Calculated properties

* AuVTi2 (No. 131), neutral Va_Ti center, 32-atom cell, from the pure elements: PET-OMat-S (machine-learned potential) ΔE_f 2.32 eV
* GaAl7As4Sb4 (R3), neutral Ga-on-As antisite (next to 3 Al and 1 Ga), 32-atom cell, from the pure elements: DFT-HSE06 (remark: doubtful: it includes the strain energy of another functional's geometry) ΔE_f 1.74 eV
* Rh3ScB2 (No. 191), neutral Va_B center, 36-atom cell, from the pure elements: MACE-MPA-0 (machine-learned potential) ΔE_f 0.77 eV
* GaIn8Mg6 (No. 148), neutral In_i center, 30-atom cell, from the pure elements: DFT-HSE06 (remark: doubtful: it includes the strain energy of another functional's geometry) ΔE_f 0.54 eV
* Zn4Mg3S2Se5 (No. 160), neutral Va_Mg center (next to 1 S and 3 Se), 42-atom cell, from the pure elements: DFT (LDA) (remark: doubtful: it includes the strain energy of another functional's geometry) ΔE_f 5.10 eV
* Zn6MgO7 (No. 160), neutral Va_Zn center (site 5 of 6), 42-atom cell, from the pure elements: DFT-PBEsol ΔE_f 5.54 eV
* Al3InP2As2 (No. 38), neutral Va_As center (next to 2 Al and 2 In), 32-atom cell, from the pure elements: DFT-PBEsol ΔE_f 2.50 eV
* Pt2YCa (No. 123), neutral Va_Pt center, 32-atom cell, from the pure elements: r2SCAN+SOC (remark: doubtful: it includes the strain energy of another functional's geometry) ΔE_f 1.68 eV
* Ga2ZrMg (No. 123), neutral Va_Ga center, 32-atom cell, from the pure elements: DFT-PBEsol ΔE_f 1.64 eV
* Ta2Y2C3 (No. 2), neutral Y_Ta center, 35-atom cell, from the pure elements: MACE-MPA-0 (machine-learned potential) ΔE_f 1.14 eV
* paraelectric SbSI, neutral Sb_i center, 24-atom cell, from the pure elements: HSE06+D3(BJ) (remark: doubtful: it includes the strain energy of another functional's geometry) ΔE_f 2.76 eV
* Ac2MnO2Se2 (P-1), neutral O interstitial, 28-atom cell, from the pure elements: DFT-HSE06 ΔE_f -0.85 eV
* CaSb (No. 194), neutral Va_Sb center, 32-atom cell, Sb-rich: DFT-r2SCAN (remark: doubtful) ΔE_f 0.70 eV
* Ni7Sc3P4 (No. 12), neutral Va_Sc center (16-fold site), 28-atom cell, from the pure elements: r2SCAN+rVV10 ΔE_f 4.18 eV
* Si5C3 (No. 121), neutral Va_Si center (3-fold site), 40-atom cell, C-rich: r2SCAN+D3(BJ) (remark: doubtful: a label or description may not fit the structure that was computed) ΔE_f 2.71 eV
* ZrPtIn (F-43m), neutral Pt vacancy, 24-atom cell, from the pure elements: DFT-PBEsol ΔE_f 3.02 eV